Compound, Case, Functional, Remark, Migration barrier of the pair of substitutional Cl and a vacancy on Mo sites (along [-111]) [eV], Migration barrier of the pair of substitutional Cl and a vacancy on Mo sites (along [1-12]) [eV], Migration barrier of the Cl interstitial or interstitialcy (along [-111]) [eV], Migration barrier of the Cl interstitial or interstitialcy (along [1-12]) [eV]
Cl diffusion along the Mo(110)/Ru(0001) coincidence interface, "matched at 15:16 surface cells, rotated by 24.7°, Ru strained by 3% and 0.9%", GGA-PBEsol, the same calculation in r2SCAN missed its lab check; an idealized interface, 1.97, 1.97, 1.28, 1.28